Computed values

At the rev-vdW-DF2 level, the loss of one H atom from adsorbed CH3NCCH to the Al/Co-terminated CoAl(110) surface, leaving CH2NCCH* and H* shows a C-H bond length in the transition state (breaking bond) of 1.61 Å, an abs(ν_imag) at the TS, rigid slab of 489 cm^-1, a q_ads(TS), net Bader charge of -1.31 e and a ΔE_ZPE‡ for the forward reaction of -0.19 eV.